First-principles data

Calculations on Si3Ge:Ga (P-4m2, [Ga] = 3.8×10²⁰ cm⁻³, 3.12% of Ge sites) (periodically doped ordered alloy, neutral impurities, r2SCAN cell parameters from before doping, excluding SOC) with TASK on r2SCAN geometries (remark: not checked against measurements) yield an impurity potential seen by holes 0.25 eV from E_V at a crystal momentum transfer of 0.49 Å⁻¹ (rms matrix element × V_cell) of 30 eV Å³. With TASK on r2SCAN geometries, we obtain for SiGe (F-43m) with B on 3.7% of the Ge sites (8.7×10²⁰ cm⁻³) (ordered alloy, periodic array of neutral dopants, at the undoped r2SCAN lattice, no spin-orbit coupling) (remark: not checked against measurements) an impurity potential seen by holes 0.43 eV from E_V at a crystal momentum transfer of 0.65 Å⁻¹ (rms matrix element × V_cell) of 11 eV Å³. With TASK on r2SCAN geometries, we obtain for InAs (F-43m) with Be on 3.12% of the In sites (5.6×10²⁰ cm⁻³) (periodic array of neutral dopants, at the undoped r2SCAN+rVV10 lattice, no spin-orbit coupling) (remark: not checked against measurements) an impurity potential seen by holes 0.24 eV from E_V at a crystal momentum transfer of 0.52 Å⁻¹ (rms matrix element × V_cell) of 38 eV Å³. With r²SCAN, we obtain for 1.3×10²¹ cm⁻³ B-doped SiC (polytype 4H, P63mc, Si-site dopant fraction 2.78%) (neutral impurity under periodic boundary conditions, hexagonal-layer site surrounded by 4 C, site-symmetry group 3m, cell held at the undoped r2SCAN lattice, without spin-orbit coupling) (remark: not checked against measurements; another form is close in energy, and other methods may prefer it) an impurity potential seen by holes 0.27 eV from E_V at a crystal momentum transfer of 0.79 Å⁻¹ (rms matrix element × V_cell) of 55 eV Å³. With LAK on r2SCAN geometries, we obtain for GaAs (F-43m) with 6.25% of the Ga atoms replaced by Mg (1.4×10²¹ cm⁻³) (periodic neutral impurities, r2SCAN lattice of the undoped host, spin-orbit coupling neglected) (remark: not checked against measurements) an impurity potential seen by holes 0.29 eV from E_V at a crystal momentum transfer of 0.78 Å⁻¹ (rms matrix element × V_cell) of 51 eV Å³. With LAK on r2SCAN geometries, we obtain for InAs (F-43m) with Cd on 3.12% of the In sites (5.6×10²⁰ cm⁻³) (periodic array of neutral dopants, at the undoped r2SCAN+rVV10 lattice, no spin-orbit coupling) (remark: not checked against measurements) an impurity potential seen by holes 0.24 eV from E_V at a crystal momentum transfer of 0.52 Å⁻¹ (rms matrix element × V_cell) of 53 eV Å³. With r²SCAN, we obtain for Si3Ge:B (P-4m2, [B] = 2.5×10²⁰ cm⁻³, 2.08% of Ge sites) (periodically doped ordered alloy, neutral impurities, r2SCAN cell parameters from before doping, excluding SOC) (remark: not checked against measurements) an impurity potential seen by holes 0.08 eV from E_V at a crystal momentum transfer of 0.40 Å⁻¹ (rms matrix element × V_cell) of 53 eV Å³. With TASK on r2SCAN geometries, we obtain for SiGe (F-43m) with B on 1.56% of the Si sites (3.7×10²⁰ cm⁻³) (ordered alloy, periodic array of neutral dopants, at the undoped r2SCAN lattice, no spin-orbit coupling) (remark: not checked against measurements) an impurity potential seen by holes 0.26 eV from E_V at a crystal momentum transfer of 0.49 Å⁻¹ (rms matrix element × V_cell) of 23 eV Å³. With r²SCAN, we obtain for F-43m 3C-SiC with Al impurities filling 3.12% of the Si sites (N_Al = 1.5×10²¹ cm⁻³) (periodic neutral impurities, r2SCAN lattice of the undoped host, spin-orbit coupling neglected) (remark: not checked against measurements) an impurity potential seen by holes 0.16 eV from E_V at a crystal momentum transfer of 0.72 Å⁻¹ (rms matrix element × V_cell) of 30 eV Å³. With r²SCAN, we obtain for InAs (F-43m) with C on 3.12% of the As sites (5.6×10²⁰ cm⁻³) (periodic array of neutral dopants, at the undoped r2SCAN+rVV10 lattice, no spin-orbit coupling) (remark: not checked against measurements) an impurity potential seen by holes 0.24 eV from E_V at a crystal momentum transfer of 0.52 Å⁻¹ (rms matrix element × V_cell) of 44 eV Å³. With LAK on r2SCAN geometries, we obtain for heavily doped SiGe (F-43m) with 3.12% substitution of Ge by Al ([Al] = 7.3×10²⁰ cm⁻³) (periodically doped ordered alloy, neutral impurities, r2SCAN cell parameters from before doping, excluding SOC) (remark: not checked against measurements) an impurity potential seen by holes 0.34 eV from E_V at a crystal momentum transfer of 0.57 Å⁻¹ (rms matrix element × V_cell) of 64 eV Å³. With TASK on r2SCAN geometries, we obtain for heavily doped SiGe (F-43m) with 3.7% substitution of Ge by Al ([Al] = 8.7×10²⁰ cm⁻³) (periodically doped ordered alloy, neutral impurities, r2SCAN cell parameters from before doping, excluding SOC) (remark: not checked against measurements) an impurity potential seen by holes 0.43 eV from E_V at a crystal momentum transfer of 0.65 Å⁻¹ (rms matrix element × V_cell) of 42 eV Å³. With HSE06 on r2SCAN geometries, we obtain for Si3Ge (P-4m2) containing 1.5×10²¹ Al atoms/cm³ in place of 12.5% of the Ge atoms (periodically doped ordered alloy, neutral impurities, r2SCAN cell parameters from before doping, excluding SOC) (remark: not checked against measurements) an impurity potential seen by holes 0.34 eV from E_V at a crystal momentum transfer of 0.81 Å⁻¹ (rms matrix element × V_cell) of 93 eV Å³. Calculations on heavily doped SiGe (F-43m) with 1.56% substitution of Ge by B ([B] = 3.7×10²⁰ cm⁻³) (periodically doped ordered alloy, neutral impurities, r2SCAN cell parameters from before doping, excluding SOC) with r²SCAN (remark: not checked against measurements) yield an impurity potential seen by holes 0.26 eV from E_V at a crystal momentum transfer of 0.49 Å⁻¹ (rms matrix element × V_cell) of 13 eV Å³. Calculations on GaN:Zn (P6₃mc) with [Zn] = 6.1×10²⁰ cm⁻³ (1.39% of Ga sites) (periodic neutral impurities, r2SCAN lattice of the undoped host, spin-orbit coupling neglected) with r²SCAN (remark: not checked against measurements) yield an impurity potential seen by holes 0.08 eV from E_V at a crystal momentum transfer of 0.40 Å⁻¹ (rms matrix element × V_cell) of 71 eV Å³. With TASK on r2SCAN geometries, we obtain for heavily doped SiGe (F-43m) with 3.12% substitution of Ge by In ([In] = 7.3×10²⁰ cm⁻³) (periodically doped ordered alloy, neutral impurities, r2SCAN cell parameters from before doping, excluding SOC) (remark: not checked against measurements) an impurity potential seen by holes 0.34 eV from E_V at a crystal momentum transfer of 0.57 Å⁻¹ (rms matrix element × V_cell) of 120 eV Å³. With r²SCAN, we obtain for SiGe (F-43m) with Ga on 1.56% of the Ge sites (3.7×10²⁰ cm⁻³) (ordered alloy, periodic array of neutral dopants, at the undoped r2SCAN lattice, no spin-orbit coupling) (remark: not checked against measurements) an impurity potential seen by holes 0.26 eV from E_V at a crystal momentum transfer of 0.49 Å⁻¹ (rms matrix element × V_cell) of 48 eV Å³. Calculations on SiGe (F-43m) with 6.25% of the Si atoms replaced by Al (1.5×10²¹ cm⁻³) (periodically doped ordered alloy, neutral impurities, r2SCAN cell parameters from before doping, excluding SOC) with LAK on r2SCAN geometries (remark: not checked against measurements) yield an impurity potential seen by holes 0.36 eV from E_V at a crystal momentum transfer of 0.80 Å⁻¹ (rms matrix element × V_cell) of 92 eV Å³. With LAK on r2SCAN geometries, we obtain for Si3Ge (P-4m2) with B on 1.56% of the Ge sites (1.9×10²⁰ cm⁻³) (ordered alloy, periodic array of neutral dopants, at the undoped r2SCAN lattice, no spin-orbit coupling) (remark: not checked against measurements) an impurity potential seen by holes 0.08 eV from E_V at a crystal momentum transfer of 0.40 Å⁻¹ (rms matrix element × V_cell) of 68 eV Å³. Calculations on heavily magnesium-doped GaN (P63mc, 6.25% of the gallium replaced, 2.7×10²¹ dopant atoms/cm³) (periodic neutral impurities, r2SCAN lattice of the undoped host, spin-orbit coupling neglected) with r²SCAN (remark: not checked against measurements) yield an impurity potential seen by holes 0.17 eV from E_V at a crystal momentum transfer of 0.61 Å⁻¹ (rms matrix element × V_cell) of 19 eV Å³. Calculations on In-doped Si (Fd-3m, 2.3×10²⁰ cm⁻³, 0.463 at.% substitutional In) (periodic neutral impurities, r2SCAN lattice of the undoped host, spin-orbit coupling neglected) with r²SCAN (remark: not checked against measurements) yield an impurity potential seen by holes 0.12 eV from E_V at a crystal momentum transfer of 0.39 Å⁻¹ (rms matrix element × V_cell) of 180 eV Å³. With r²SCAN, we obtain for heavily doped InP (F-43m) with 3.12% substitution of In by Cd ([Cd] = 6.1×10²⁰ cm⁻³) (ordered neutral dopants, r2SCAN+rVV10 lattice parameters of the pristine host, spin-orbit coupling neglected) (remark: not checked against measurements) an impurity potential seen by holes 0.23 eV from E_V at a crystal momentum transfer of 0.53 Å⁻¹ (rms matrix element × V_cell) of 53 eV Å³. With LAK on r2SCAN geometries, we obtain for SiGe (F-43m) with 6.25% of the Ge atoms replaced by Ga (1.5×10²¹ cm⁻³) (periodically doped ordered alloy, neutral impurities, r2SCAN cell parameters from before doping, excluding SOC) (remark: not checked against measurements) an impurity potential seen by holes 0.36 eV from E_V at a crystal momentum transfer of 0.80 Å⁻¹ (rms matrix element × V_cell) of 85 eV Å³. With LAK on r2SCAN+rVV10 geometries, we obtain for 2H-MoSe2 (space group P63/mmc) with Ta replacing 2% of the Mo atoms (3.2×10²⁰ cm⁻³) (bulk layered material, ordered neutral dopants, lattice constants fixed at pristine r2SCAN+rVV10 values, SOC neglected) (remark: not checked against measurements) an impurity potential seen by holes 0.25 eV from E_V at a crystal momentum transfer of 0.44 Å⁻¹ (rms matrix element × V_cell) of 120 eV Å³. Calculations on InP (F-43m) with 6.25% of the P atoms replaced by Si (1.2×10²¹ cm⁻³) (ordered neutral dopants, r2SCAN+rVV10 lattice parameters of the pristine host, spin-orbit coupling neglected) with r²SCAN (remark: not checked against measurements) yield an impurity potential seen by holes 0.25 eV from E_V at a crystal momentum transfer of 0.76 Å⁻¹ (rms matrix element × V_cell) of 130 eV Å³. Calculations on F-43m 3C-SiC with Al impurities filling 6.25% of the Si sites (N_Al = 3.0×10²¹ cm⁻³) (periodic neutral impurities, r2SCAN lattice of the undoped host, spin-orbit coupling neglected) with HSE06 on r2SCAN geometries (remark: not checked against measurements) yield an impurity potential seen by holes 0.17 eV from E_V at a crystal momentum transfer of 1.02 Å⁻¹ (rms matrix element × V_cell) of 50 eV Å³. Calculations on 4H-SiC (space group P6₃mc) with 0.781% of the Si atoms replaced by Al (3.8×10²⁰ cm⁻³) (neutral impurity under periodic boundary conditions, hexagonal-layer site surrounded by 4 C, site-symmetry group 3m, cell held at the undoped r2SCAN lattice, without spin-orbit coupling) with LAK on r2SCAN geometries (remark: not checked against measurements; another form is close in energy, and other methods may prefer it) yield an impurity potential seen by holes 0.06 eV from E_V at a crystal momentum transfer of 0.31 Å⁻¹ (rms matrix element × V_cell) of 88 eV Å³. Calculations on SiGe (F-43m) with B on 0.926% of the Si sites (2.2×10²⁰ cm⁻³) (ordered alloy, periodic array of neutral dopants, at the undoped r2SCAN lattice, no spin-orbit coupling) with LAK on r2SCAN geometries (remark: not checked against measurements) yield an impurity potential seen by holes 0.14 eV from E_V at a crystal momentum transfer of 0.38 Å⁻¹ (rms matrix element × V_cell) of 47 eV Å³. Calculations on heavily doped SiGe (F-43m) with 3.7% substitution of Si by Al ([Al] = 8.7×10²⁰ cm⁻³) (periodically doped ordered alloy, neutral impurities, r2SCAN cell parameters from before doping, excluding SOC) with r²SCAN (remark: not checked against measurements) yield an impurity potential seen by holes 0.43 eV from E_V at a crystal momentum transfer of 0.65 Å⁻¹ (rms matrix element × V_cell) of 45 eV Å³. With LAK on r2SCAN geometries, we obtain for heavily doped GaAs (F-43m) with 1.56% substitution of Ga by Mg ([Mg] = 3.4×10²⁰ cm⁻³) (periodic neutral impurities, r2SCAN lattice of the undoped host, spin-orbit coupling neglected) (remark: not checked against measurements) an impurity potential seen by holes 0.20 eV from E_V at a crystal momentum transfer of 0.48 Å⁻¹ (rms matrix element × V_cell) of 33 eV Å³. With r²SCAN, we obtain for heavily doped SiGe (F-43m) with 0.926% substitution of Si by In ([In] = 2.2×10²⁰ cm⁻³) (periodically doped ordered alloy, neutral impurities, r2SCAN cell parameters from before doping, excluding SOC) (remark: not checked against measurements) an impurity potential seen by holes 0.14 eV from E_V at a crystal momentum transfer of 0.38 Å⁻¹ (rms matrix element × V_cell) of 150 eV Å³. With LAK on r2SCAN geometries, we obtain for heavily doped InAs (F-43m) with 3.7% substitution of In by Be ([Be] = 6.6×10²⁰ cm⁻³) (ordered neutral dopants, r2SCAN+rVV10 lattice parameters of the pristine host, spin-orbit coupling neglected) (remark: not checked against measurements) an impurity potential seen by holes 0.28 eV from E_V at a crystal momentum transfer of 0.60 Å⁻¹ (rms matrix element × V_cell) of 5 eV Å³.